Computed values

Calculations on the (130) surface plane of Zr$_{3}$P [P4$_{2}$/n, No. 86] with GGA-PBEsol yield a surface energy of 2.05 J/m2. Calculations on the (116) surface plane of Mg$_{4}$In$_{2}$N [I4$_{1}$/amd, No. 141] with r²SCAN yield a surface energy of 0.94 J/m2. With r²SCAN, we obtain for the (010) surface plane of CrIrO$_{4}$ [Cmmm, No. 65] a surface energy of 1.20 J/m2. Calculations on the (221) surface plane of CoPt$_{3}$Si$_{8}$ [Pm$\bar{3}$m, No. 221] (spin polarization neglected) with LDA yield a surface energy of 1.31 J/m2.